Computed values

We ran DFT-r2SCAN on Al4Ca2PdZn3 in No. 115 and found that its energy width ΔE of the hyperbolic window is 0.00 eV and its average interband dielectric loss factor ε″ over the 800–2500 nm band is 26.
When MgPd in No. 123 is calculated with DFT-r2SCAN, the energy width ΔE of the hyperbolic window is 0.00 eV and the average interband dielectric loss factor ε″ over the 800–2500 nm band is 11.
We ran DFT-r2SCAN on CaGe2Zn6 in No. 123 and found that its energy width ΔE of the hyperbolic window is 0.00 eV and its average interband dielectric loss factor ε″ over the 800–2500 nm band is 31.
When Ba2Ga3Pd4Si in No. 115 is calculated with DFT-r2SCAN, the energy width ΔE of the hyperbolic window is 0.00 eV and the average interband dielectric loss factor ε″ over the 800–2500 nm band is 42.
When Ag2Ca in No. 74 is calculated with DFT-r2SCAN, the energy width ΔE of the hyperbolic window is 0.00 eV and the average interband dielectric loss factor ε″ over the 800–2500 nm band is 25.
We ran r²SCAN+rVV10 on Ca2InBi6 in C2/m and found that its energy width ΔE of the hyperbolic window is 0.00 eV and its average interband dielectric loss factor ε″ over the 800–2500 nm band is 49.
When Y2Rh5CuSi2 in P4/mbm is calculated with DFT-r2SCAN, the energy width ΔE of the hyperbolic window is 0.00 eV and the average interband dielectric loss factor ε″ over the 800–2500 nm band is 34.
We ran DFT-r2SCAN on Ga2MgPtSr in No. 44 and found that its energy width ΔE of the hyperbolic window is 0.00 eV and its average interband dielectric loss factor ε″ over the 800–2500 nm band is 32.
We ran DFT-r2SCAN on ZrPt2Au in I-4m2 and found that its energy width ΔE of the hyperbolic window is 0.00 eV and its average interband dielectric loss factor ε″ over the 800–2500 nm band is 6.5.
We ran DFT-r2SCAN on Ag2Sn2Y in No. 139 and found that its energy width ΔE of the hyperbolic window is 0.00 eV and its average interband dielectric loss factor ε″ over the 800–2500 nm band is 34.
We ran DFT-r2SCAN on Au2PtSn8 in No. 12 and found that its energy width ΔE of the hyperbolic window is 0.00 eV and its average interband dielectric loss factor ε″ over the 800–2500 nm band is 71.
We ran DFT-r2SCAN on Cu2Mg3Ni in No. 65 and found that its energy width ΔE of the hyperbolic window is 0.00 eV and its average interband dielectric loss factor ε″ over the 800–2500 nm band is 24.
When Y2Pd3CuAl4 in P-4m2 is calculated with DFT-r2SCAN, the energy width ΔE of the hyperbolic window is 0.00 eV and the average interband dielectric loss factor ε″ over the 800–2500 nm band is 33.
When La6Zn5 in No. 71 is calculated with DFT-r2SCAN, the energy width ΔE of the hyperbolic window is 0.00 eV and the average interband dielectric loss factor ε″ over the 800–2500 nm band is 36.
When Ag4AlBaMg2 in No. 166 is calculated with DFT-r2SCAN, the energy width ΔE of the hyperbolic window is 0.00 eV and the average interband dielectric loss factor ε″ over the 800–2500 nm band is 30.
We ran DFT-r2SCAN on Ca3LaPd2 in No. 26 and found that its energy width ΔE of the hyperbolic window is 0.00 eV and its average interband dielectric loss factor ε″ over the 800–2500 nm band is 38.